Calculated properties

Task: estimate the r²SCAN result for Ba4Y3F17(02-21) surface (R-3).
Answer: surface energy γ 0.6 J m⁻²

Q: What does r²SCAN give for NbSi(111) surface (Cmcm)?
A: The surface energy γ is 1.4 J m⁻².

Task: estimate the r²SCAN result for the (114) surface of Ba2ThTaO6 (I4/m).
Answer: surface energy γ 0.9 J m⁻²

Task: estimate the r²SCAN result for the (121) surface of HfNiAl (Imma) (no spin).
Answer: surface energy γ 2.2 J m⁻²